Calculated properties

PBE+D3(BJ) gives ordered Mo0.75W0.25Se2 (space group Pmm2) (-0.75% equibiaxial strain in (010)) a length of lattice vector a of 3.252 Å, a unit-cell parameter b of 12.76 Å, a lattice parameter c of 5.632 Å, a theoretical density of 7.838 g cm⁻³, a nearest-neighbor distance averaged over all atoms of 2.523 Å and a shortest Se–neighbor distance in the first coordination shell of 2.521 Å.
WC predicts that GaAlSb2 (space group P-4m2) (+3% uniaxial strain along [110]) has a lowest q = 0 optical phonon frequency ν_opt (minus sign if imaginary) of 55.86 1/cm.
LDA gives TiSi (space group Cmmm) (uniaxial strain ε = +1.6% along [001]) a volume of 13.9 Å³ per atom.
PBEsol predicts that EuCd (space group R-3m) has a volume of 29.8 Å³ per atom.
MEAM (force field) predicts that alpha-Co (-3% equibiaxial strain in (0001)) has a lowest q = 0 optical phonon frequency ν_opt (minus sign if imaginary) of 151.9 1/cm.
PBEsol predicts that Cu2ZrSiO6 (space group R3) has a ΔEf of -1.95 eV atom⁻¹.
PBEsol predicts that KLaTi2O6 (space group I-42m) (+3% (001) biaxial strain, out-of-plane dimension fixed) has an elastic strain energy of 26.29 meV per atom and an average in-plane stress (tensile positive) of 11.13 GPa.
GFN1-xTB (tight binding) predicts that ordered In0.5Ga0.5N (space group P-4m2) (uniaxial strain ε = -2% along [100]) has an elastic strain energy of 2.055 meV per atom and an applied uniaxial stress (σ > 0 for tension) of -2.217 GPa.
LDA gives Sb2POCl (space group P4/nmm) a ΔEf of -0.78 eV atom⁻¹.
LDA predicts that a two-dimensional (2D) nanosheet of CuPbO2 (remark: without LO-TO splitting) has a highest phonon wavenumber at q = 0 (without LO–TO splitting) of 567 1/cm.
MACE-MPA-0 (machine-learned potential) gives Fe2ZrSi2 (space group I4/mmm) (+1.2% equibiaxial strain in (001)) an elastic strain energy of 1.370 meV per atom and an average in-plane stress (tensile positive) of 1.385 GPa.
PBEsol predicts that tetragonal BaTiO3 (with the lattice vectors of PbTiO3) has a VRH shear modulus G of 80.88 GPa, a Young's modulus E in the Hill approximation of 200.5 GPa, an elastic stiffness c11 of 344.3 GPa, an elastic stiffness c12 of 145.8 GPa and an elastic stiffness c13 of 101.2 GPa. In experiments on unstrained BaTiO3 (P4mm), the Young's modulus is 110 GPa (ceramic, poled). In experiments on unstrained BaTiO3 (tetragonal, P4mm), the shear modulus is 67 GPa (polycrystal, 293 K), the C11 is 243 GPa (298 K), the C12 is 108 GPa (single crystal, 296 K) and the C13 is 123 GPa (single crystal, constant electric field).
PW91 gives ordered Ge0.25Si0.75O2 (space group P-4) (+0.5% equibiaxial strain in (001)) a theoretical energy band gap of 5.01 eV.
rev-vdW-DF2 predicts that ordered Sn0.25Ge0.75Te (space group Pm) (+2% equibiaxial strain in (001)) has a volume of 30.0 Å³ per atom.
PBE+D3 predicts that zinc-blende InP (space group F-43m) has a theoretical energy band gap of 0.59 eV. In experiments on it, the band gap is 1.35 eV (sphalerite, at Γ).
LDA gives a sheet of InGaSe2 an average in-plane Young's modulus of the sheet of 59.80 N/m.